First-principles data

## surface-hydroxylated m-HfO2(001) (7.6 OH_br/nm²), surface Hf atom (bonded to 6 O, and to O of the adsorbate; 1.0 Å below the adsorbate-free surface's top heavy atom) beside intact adsorbed hexafluoroacetylacetone (enol), adsorbed at an areal density of 0.95/nm²
r²SCAN ΔSCF on r²SCAN+rVV10 geometries results
remark: its lab check passed, but had no case like this; its calibration, in a metal, may not carry over; at best metastable, as a reacted form is lower; less sure for a transition metal in a compound
EB(Hf 4f7/2) (adsorbate-free surface E_vac = 0, calibrated to one experimental line): 21.38 eV